Calculated properties

ωB97X-D3(BJ) gives the transition state of the gas-phase reaction MoCp2 + Si(NH2)(OSiH3)3 → MoH(NHSi(OSiH3)3)Cp2 (singlet path; second reactant: a molecular model of an amino group on oxide; surface modeled: silicon oxynitride) a H-N distance (breaking bond) of 1.35 angstrom, a Mayer bond order of the breaking H–N bond of 0.35, a forming Mo–H bond length of 1.75 angstrom, a MBO(Mo···H) for the bond being formed of 0.52, a forming Mo–N bond length of 2.24 angstrom and a MBO(Mo···N) for the bond being formed of 0.37.